First-principles data

When conduction electrons in Li$_{2}$Nb$_{4}$O$_{11}$ (space group C2/m) is calculated with HSE06 + SOC, the peak thermoelectric power factor per relaxation time at 300 K is 8.7 ×10¹⁰ W/(m K² s), the peak thermoelectric power factor per relaxation time at 600 K is 15 ×10¹⁰ W/(m K² s) and the peak thermoelectric power factor per relaxation time at 900 K is 20 ×10¹⁰ W/(m K² s). We ran r2SCAN + SOC on free holes in MgTiNi$_{2}$Sb$_{2}$ (space group I$\bar{4}$2d) (remark: The undoped crystal's own electrons and holes change the coefficient by 10 μV/K or more up to 10¹⁹ per cm³ at 600 K and up to 10²⁰ at 900 K, and the second set's often at heavier doping and lower temperature too. Those values hang on the gap, and on giving electrons and holes the same relaxation time. HSE06 gives these bands a gap of 0.54 eV) and found that its maximum power factor divided by relaxation time at 300 K with a Seebeck coefficient magnitude of at least 100 μV/K is 13 ×10¹⁰ W/(m K² s). When free holes in yttrium platinum antimonide (YPtSb) (space group F$\bar{4}$3m) is calculated with r2SCAN + SOC (remark: The undoped crystal's own electrons and holes change the coefficient by 10 μV/K or more up to 10¹⁸ per cm³ at 600 K and up to 10¹⁹ at 900 K, and the second set's often at heavier doping and lower temperature too. Those values hang on the gap, and on giving electrons and holes the same relaxation time. HSE06 gives these bands a gap of 0.58 eV), the maximum power factor divided by relaxation time at 900 K with a Seebeck coefficient magnitude of at least 100 μV/K is 21 ×10¹⁰ W/(m K² s). We ran r2SCAN + SOC on free holes in CdAl$_{4}$As$_{4}$S (space group R3m) and found that its maximum power factor divided by relaxation time at 300 K with a Seebeck coefficient magnitude of at least 100 μV/K is 2.5 ×10¹⁰ W/(m K² s) and its maximum power factor divided by relaxation time at 600 K with a Seebeck coefficient magnitude of at least 100 μV/K is 13 ×10¹⁰ W/(m K² s).